Simulation summary

Within r2SCAN, RbCsAsBr5 [Imm2] is found to have a mean separation ⟨d⟩ between rubidium and its 10 closest neighbors of 3.778 Å.